An isolated [110] wire in vacuum, 0.64 nm in diameter, of cubic trimolybdenum silicide (Mo3Si) (Pm-3n) (periodic Mo11Si4 cell of 15 atoms, current parallel to the wire at 300 K, weighted by atomic-sphere projections) was studied in r²SCAN (remark: magnetic here, unlike the bulk, perhaps spuriously; functionals differ widely on its moments; its moments gain little, and may vanish with more k-points; very sensitive to the Fermi level), where its G_undercoordinated/G_total (ballistic) equals 97.0 %.
Within r²SCAN, an isolated [110] wire in vacuum, 0.78 nm in diameter, of tetragonal ditungsten nitride (W2N) (I4_1/amd) (periodic W16N8 cell of 24 atoms, current parallel to the wire at 300 K, weighted by atomic-sphere projections) (remark: partly reconstructed from the ideal cut; magnetic here, unlike the bulk, perhaps spuriously; functionals differ widely on its moments; its moments gain little, and may vanish with more k-points) is found to have a G_undercoordinated/G_total (ballistic) of 55.0 %.
Within r²SCAN, a freestanding 1.99-nm-thick (001)-oriented thin film of tetragonal Al3Hf (I4/mmm) (D0_22, 9-layer slab with Al termination on both sides, T = 300 K, transport along [010], atomic-sphere projection) is found to have a fraction of the ballistic conductance carried by layer 1 from the top (Al) of 7.2 %, a layer-resolved ballistic conductance fraction (layer 2 from the top, mixed Al–Hf plane) of 19.1 %, a fraction of the ballistic conductance carried by layer 3 from the top (Al) of 3.3 %, a layer-resolved ballistic conductance fraction (layer 4 from the top, mixed Al–Hf plane) of 18.6 % and a fraction of the ballistic conductance carried by layer 5 from the top (Al) of 3.6 %.
A free-standing 1.87 nm thick (110) film of TaN (Fm-3m) (12 atomic layers, 300 K, current along [1-10], by projection on atomic spheres) was studied in r²SCAN (remark: magnetic here, unlike the bulk, perhaps spuriously), where its layer-resolved ballistic conductance fraction (layer 1 from the top, mixed Ta–N plane) equals 11.4 %, its layer-resolved ballistic conductance fraction (layer 2 from the top, mixed Ta–N plane) equals 7.0 %, its layer-resolved ballistic conductance fraction (layer 3 from the top, mixed Ta–N plane) equals 7.2 %, its layer-resolved ballistic conductance fraction (layer 4 from the top, mixed Ta–N plane) equals 8.3 %, its layer-resolved ballistic conductance fraction (layer 5 from the top, mixed Ta–N plane) equals 8.0 % and its layer-resolved ballistic conductance fraction (layer 6 from the top, mixed Ta–N plane) equals 8.0 %.